Calculated properties

| Formula | Symmetry | Theory | Remark | Result |
|---|---|---|---|---|
| MgMn5O7F | R3m | r2SCAN+U and HSE06 | signs depend on the cell's orientation | piezoelectric polarisation per unit strain, e15 -0.18 C/m2; piezoelectric polarisation per unit strain, e22 -0.07 C/m2; piezoelectric polarisation per unit strain, e31 -0.04 C/m2; piezoelectric polarisation per unit strain, e33 -0.18 C/m2 |
| PtGeSe | #29 | r2SCAN meta-GGA | signs depend on the cell's orientation | piezoelectric polarisation per unit strain, e15 -0.22 C/m2; piezoelectric polarisation per unit strain, e24 0.01 C/m2; piezoelectric polarisation per unit strain, e31 -0.25 C/m2; piezoelectric polarisation per unit strain, e32 0.34 C/m2; piezoelectric polarisation per unit strain, e33 0.04 C/m2 |
| ordered Cd0.5Zn0.5Se | #8 | r2SCAN+rVV10 and r2SCAN | signs depend on the cell's orientation | piezoelectric polarisation per unit strain, e11 0.18 C/m2; piezoelectric polarisation per unit strain, e12 -0.06 C/m2; piezoelectric polarisation per unit strain, e13 -0.10 C/m2; piezoelectric polarisation per unit strain, e15 0.06 C/m2; piezoelectric polarisation per unit strain, e24 -0.15 C/m2; piezoelectric polarisation per unit strain, e26 -0.06 C/m2 |
| AlGaMgTe3Se | #1 | r2SCAN+rVV10 and r2SCAN | signs depend on the cell's orientation | piezoelectric polarisation per unit strain, e21 0.02 C/m2; piezoelectric polarisation per unit strain, e22 -0.03 C/m2; piezoelectric polarisation per unit strain, e23 -0.01 C/m2; piezoelectric polarisation per unit strain, e24 0.02 C/m2; piezoelectric polarisation per unit strain, e25 0.09 C/m2; piezoelectric polarisation per unit strain, e26 0.00 C/m2 |